zinc manganese selenide ZnMn₂Se₄ (#141), copper substitutional on zinc, 1 out of 4 / MACE-MPA-0 (machine-learned potential) / substitution energy E_sub 0.57 eV
SnC₃O₈ (#5), aluminum substitutional on carbon (site 2 of 2), 1 out of 6 / PBEsol (remark: doubtful) / substitution energy E_sub -4.38 eV
strontium palladium arsenide SrPd₂As₂ (#139), yttrium substitutional on strontium, 1 out of 5 / PBEsol / substitution energy E_sub -0.11 eV
rocksalt AlN, silicon substitutional on aluminum, 1 out of 27 / PBEsol / substitution energy E_sub 4.08 eV
Sb₂STe₂ (#1), bismuth substitutional on antimony (site 4 of 6), 1 out of 12 / r²SCAN+rVV10 (remark: doubtful: it includes the strain energy of another functional's geometry) / substitution energy E_sub -0.29 eV
strontium chromium nitride Sr₃CrN₃ (#176), indium substitutional on chromium, 1 out of 4 / PW91 (remark: doubtful: it includes the strain energy of another functional's geometry) / substitution energy E_sub 2.84 eV
Ge₅Si (#8), boron substitutional on germanium (next to 2 Ge and 2 Si), (001)-oriented, in-plane biaxial strain of +1%, 1 of 25 sites doped / LAK (remark: doubtful: it includes the strain energy of another functional's geometry) / substitution energy E_sub 1.08 eV
iridium oxide IrO₂ (#136), chlorine substitutional on oxygen, 1 out of 16 / SevenNet-l3i5 (machine-learned potential) / substitution energy E_sub 2.23 eV
magnesium zinc oxide Mg₂ZnO₃ (#156), gallium substitutional on zinc (site 1 of 2), 1 out of 6 / revPBE (remark: doubtful: it includes the strain energy of another functional's geometry) / substitution energy E_sub 0.40 eV
scandium aluminum nitride ScAlN₂ (#156), oxygen substitutional on nitrogen (site 2 of 6), 1 out of 18 / LDA (remark: doubtful: it includes the strain energy of another functional's geometry) / substitution energy E_sub -2.05 eV
GeSi₉ (#8), gallium substitutional on silicon (site 1 of 5), 1 out of 27 / SevenNet-0 (machine-learned potential) / substitution energy E_sub 0.08 eV
Nb2S3Se (P3m1), Br substituting for Se, 1 in 4 / optB88-vdW (remark: doubtful: it includes the strain energy of another functional's geometry) / substitution energy E_sub -0.92 eV
Ir-Cu-Al compound IrCuAl₄ (#97), gallium substitutional on iridium, 1 out of 4 / PET-OMat-S (machine-learned potential) / substitution energy E_sub 2.32 eV
GeSi₃C₄ (#156), boron substitutional on carbon (site 4 of 4), 1 out of 16 / PBEsol / substitution energy E_sub 1.96 eV
GeBi₄Te₇ (#164), antimony substitutional on tellurium (site 2 of 4), 1 out of 21 / optB88-vdW (remark: doubtful: it includes the strain energy of another functional's geometry) / substitution energy E_sub 1.20 eV
C, phosphorus at a substitutional site in a sheet, 1 out of 54 / LDA (remark: doubtful: it includes the strain energy of another functional's geometry) / substitution energy E_sub 2.82 eV